With r2SCAN+rVV10, we obtain for Ti on S's site in free-standing monolayer 1T-HfS2 (remark: a further charge may be stable) a most stable charge with Fermi level in mid gap of 1 e.